PET-OMat-S (machine-learned potential) gives LiMoCl6 (space group R-3) an E_f of -1.24 eV per atom.

r2SCAN+rVV10 predicts that Ag3Cu (space group P4/mmm) (remark: doubtful: it includes the strain energy of another functional's geometry) has an E_f of 0.06 eV per atom.

HSE predicts that ordered In0.25Al0.75Sb (space group Cm) has an E_f of -0.27 eV per atom.

LDA gives ordered TiPtGe0.5Si0.5 (space group P-4m2) (remark: doubtful: it includes the strain energy of another functional's geometry) an E_f of -0.93 eV per atom.

SevenNet-0 (machine-learned potential) gives ordered VMo0.75W0.25 (space group Fmmm) (remark: doubtful: it relaxed to a cell whose proportions differ from the given one's by over 8%) an E_f of -0.08 eV per atom.

HSE gives InGa2Sn (space group Fm-3m) an E_f of 0.14 eV per atom.

LDA predicts that HfTiN (space group P3m1) (remark: doubtful: it includes the strain energy of another functional's geometry) has an E_f of -1.52 eV per atom.

AM05 gives TlCdBiCl6 (space group P312) (remark: doubtful: it includes the strain energy of another functional's geometry) an E_f of -1.00 eV per atom.

HSE gives InGe (space group P4/mmm) an E_f of 0.28 eV per atom.

rSCAN gives Zn2Ga3ScO8 (space group R-3m) (remark: doubtful: it includes the strain energy of another functional's geometry) an E_f of -2.30 eV per atom.

LDA predicts that CsAuCaTe2 (space group Cmme) has an E_f of -0.97 eV per atom.

vdW-DF2 gives RbBrCl2 (space group R-3m) an E_f of -1.32 eV per atom. When RbBrCl2 (phase not stated) is measured, the formation enthalpy is -116.2 kcal/mol (298 K).

LDA gives Sn5SSe2Te2 (space group R3m) an E_f of -0.34 eV per atom.

r²SCAN gives AlSiP (space group R3m) an E_f of -0.44 eV per atom.

r2SCAN+rVV10 predicts that CaLaAuNi (space group Amm2) (remark: doubtful: it includes the strain energy of another functional's geometry) has an E_f of -0.46 eV per atom.

MACE-MPA-0 (machine-learned potential) predicts that Sr2Zr3O8 (space group C2/m) has an E_f of -3.40 eV per atom.

RPA@r2SCAN gives BaSrSi (space group F-43m) an E_f of -0.38 eV per atom.

rVV10 predicts that alpha-PtO2 (space group P-3m1) has an E_f of -0.61 eV per atom. In experiments on PtO2 (phase not stated), the formation enthalpy is -133.3 kJ/mol, or -0.4605 eV/atom.

r2SCAN+rVV10 predicts that Cs2TaSBr5 (space group I4mm) has an E_f of -1.76 eV per atom.

r²SCAN gives Mo4Pt3Ir (space group Cmm2) an E_f of -0.36 eV per atom.

r²SCAN gives K3Na6AsP2 (space group Immm) an E_f of -0.44 eV per atom.

HSE gives GeSb3 (space group R-3m) an E_f of 0.11 eV per atom.

PET-MAD-S 1.6 (machine-learned potential) predicts that YSc5N6 (space group P-3m1) has an E_f of -2.16 eV per atom.

r²SCAN gives Au3TeSe3Br (space group R3m) an E_f of 0.00 eV per atom.

LDA predicts that In2Al2As3Bi (space group Amm2) has an E_f of -0.21 eV per atom.

GGA-PBEsol predicts that MnCoNi3 (space group Cm) has an E_f of 0.01 eV per atom.

vdW-DF-cx gives Ti4Mo4C3N (space group I4mm) (remark: doubtful: it includes the strain energy of another functional's geometry) an E_f of -0.82 eV per atom.

PBEsol+D3(BJ)+SOC predicts that CsRbLiAlH6 (space group P3m1) (remark: doubtful: it includes the strain energy of another functional's geometry) has an E_f of -0.35 eV per atom.

rev-vdW-DF2 predicts that AgCuHgPbTe4 (space group I-4) (remark: doubtful: it includes the strain energy of another functional's geometry) has an E_f of -0.04 eV per atom.

optB86b-vdW gives VMnAl2 (space group F-43m) an E_f of -0.26 eV per atom.

r²SCAN gives SnPb3S8 (space group R-3) an E_f of -0.36 eV per atom.

r²SCAN predicts that Y2Rh4GaB3C2 (space group Amm2) has an E_f of -0.55 eV per atom.